film of YGe (001) on hexagonal GaN (10-10) | r²SCAN+rVV10 (remark: this method failed a lab check: work of separation) | interfacial work of separation 2.44 J/m^2
film of ZnSe (110) on MgTe2 (110) | r²SCAN+rVV10 | interfacial work of separation 0.479 J/m^2 | smallest cross-interface atomic separation 2.63 angstrom | interface dipole Δ 0.320 eV